According to DD-RSH-CAM, an As<sub>O</sub> center in ferroelectric lithium metaniobate in R3c, #161 has a distance from the As atom to its nearest neighbour, O (charge +3) of 1.81 Å, a displacement of the As atom from the lattice site (charge +3) of 1.37 Å, a distance from the As atom to its nearest neighbour, O (charge +1) of 1.87 Å, a displacement of the As atom from the lattice site (charge +1) of 0.78 Å, a distance from the As atom to its nearest neighbour, Li (charge -1) of 2.35 Å and a displacement of the As atom from the lattice site (charge -1) of 0.62 Å.
At the r²SCAN level, an As<sub>Hf</sub> center in t-hafnium dioxide (remark: this charge state isn't settled) shows a distance from the As atom to its nearest neighbour, O (charge +1) of 1.73 Å, a displacement of the As atom from the lattice site (charge +1) of 0.00 Å, a distance from the As atom to its nearest neighbour, O (charge -1) of 1.83 Å, a displacement of the As atom from the lattice site (charge -1) of 0.44 Å, a distance from the As atom to its nearest neighbour, O (charge -3) of 2.08 Å and a displacement of the As atom from the lattice site (charge -3) of 1.02 Å.
According to DD-RSH-CAM, interstitial As in MgO in Fm-3m (remark: this charge state isn't settled) has a distance from the As atom to its nearest neighbour, O (charge +3) of 1.74 Å, a distance from the As atom to its nearest neighbour, O (charge +1) of 1.97 Å and a distance from the As atom to its nearest neighbour, O (charge -1) of 1.76 Å.
At the HSE06 level, As on La's site in hexagonal La2O3 in P-3m1 shows a distance from the As atom to its nearest neighbour, O (charge +2) of 1.68 Å, a displacement of the As atom from the lattice site (charge +2) of 0.71 Å, a distance from the As atom to its nearest neighbour, O (charge 0) of 1.81 Å and a displacement of the As atom from the lattice site (charge 0) of 0.03 Å.